ordered Sn₀.₁₂₅Si₀.₈₇₅ (P3m1), (0001) biaxial strain, ε = +1% by DFT (PBEsol) -> strain normal to the (0001) plane -0.365 %